Computed values

face-centered cubic aluminum; r²SCAN; bulk modulus B: 93 GPa [experimental value: bulk modulus 75.2 GPa (isothermal)]